Calculated properties

r²SCAN+rVV10 gives SiPh(OMe)3 adsorbed on bare Co(0001) (coverage 0.68 per nm², intact) a shortest C-Co bond length between adsorbate and surface of 2.01 Å, a shortest O-Co bond length between adsorbate and surface of 2.22 Å, a largest change in C-C bond length on adsorption of 0.049 Å, a largest change in Si-C bond length on adsorption of -0.033 Å and a largest change in C-O bond length on adsorption of 0.018 Å.